First-principles data

compound & case & functional & remark & result \\
\hline
2H-aluminum nitride & nitrogen interstitial adjacent to aluminum-site zirconium, charge +1, spin 1/2, about C1 symmetry, nucleus: N with 4 Al at 1.86 to 1.91 Å, 2.79 Å from the atom with the most spin & DD-PBE0 on HSE06 geometries & - & ¹⁴N isotropic hyperfine coupling constant 6.40 MHz; ¹⁴N anisotropic hyperfine constant b (A∥ = a + 2b) 1.73 MHz; ¹⁴N NQCC -0.45 MHz; local spin population from Voronoi analysis 0.031 electrons \\
rock-salt MgO with 2 Ti for Mg and 2 Mg vacancies per 16 formula units & lowest-energy arrangement identified, zero stress, space group C2/m & LDA & not checked against measurements & calculated band gap E_g 2.85 eV \\
a-InGaO (In:Ga = 3:1) & Ga atom (bonded to 4 O; to 5 O without the defect; 2.29 Å from the defect) at an O vacancy (charge +2; the missing O was bonded to 2 In and 2 Ga; nearest metals Ga at 2.2 Å, Ga at 2.3 Å, In at 2.3 Å, In at 2.4 Å and Ga at 3.6 Å) & r²SCAN & such values missed their lab check; a learned potential made the glass & ⁷¹Ga quadrupolar coupling constant C_Q 21.9 MHz; EFG asymmetry parameter η 0.08 \\
a-GaZnO (Ga:Zn = 5:1) & O atom (neighbours Ga at 1.89 Å (which has 4 O), Ga at 1.91 Å (5 O), Ga at 2.05 Å (5 O); 2.55 Å from the defect) at an O vacancy (charge +2; the missing O was bonded to 3 Ga and 1 Zn; nearest metals Ga at 1.9 Å, Ga at 2.3 Å, Zn at 2.5 Å, Ga at 2.8 Å and Ga at 3.0 Å) & r2SCAN with half a core hole & such values missed their lab check; a learned potential made the glass; includes a lasting rearrangement of the glass & defect-induced shift of the same atom's O K-edge onset 0.05 eV; O K-edge XAS spectral centroid relative to that of the same atom in the absence of the defect -0.31 eV \\